Calculated properties

[r2SCAN] Li₃BaMg in Cm: formation energy = -0.01 eV per atom
[r2SCAN] CsTmO₂ in P6₃/mmc: density = 7.80 g/cm³, energy above competing phases = -11 meV/atom
[r2SCAN] AgFe₃Se₅ in Pc: density = 4.84 g/cm³, cohesive energy = 3.61 eV/atom, states at Fermi level = 0.00 per eV per atom
[r2SCAN+rVV10] ThHfSe4 in P2/c: density = 6.88 g/cm³, cohesive energy = 5.66 eV/atom
[r2SCAN] CsTaTe₃ in P6₃/mmc: volume = 37.4 Å³ per atom
[PBE] CoAlF₆ in Fm-3m: volume = 13.3 Å³ per atom
[PBE] LiAl₂C₂ in P-3m1: net magnetic moment = 0.00 μB per atom
[r2SCAN] LuPb3 in I4/mmm: density = 11.72 g/cm³, energy above competing phases = 37 meV/atom, cohesive energy = 3.42 eV/atom, states at Fermi level = 0.38 per eV per atom